{"compound": "wurtzite GaN", "system": "Fe interstitial defect, charge +3, spin 5/2, about C3v symmetry, nucleus: Ga with 4 N at 1.93 to 1.99 Å, 3.87 Å from the atom with the most spin, mean of 3 alike", "method": "PBEsol on HSE06 geometries", "remark": "the isotropic part lacks core polarization", "gallium-69 contact hyperfine constant [MHz]": -2.24, "⁶⁹Ga anisotropic hyperfine parameter b (A∥ = a + 2b) [MHz]": 0.37}
{"compound": "β-Ga2O3", "space_group": "C2/m", "system": "interstitial N, charge +1, spin 1, about Cs symmetry, nucleus: Ga with 4 O at 1.79 to 2.01 Å, 2.69 Å from the atom with the most spin", "method": "DD-PBE0 on HSE06 geometries", "remark": "the isotropic part lacks core polarization", "gallium-69 contact hyperfine constant [MHz]": 25.4, "⁶⁹Ga anisotropic hyperfine parameter b (A∥ = a + 2b) [MHz]": 5.26}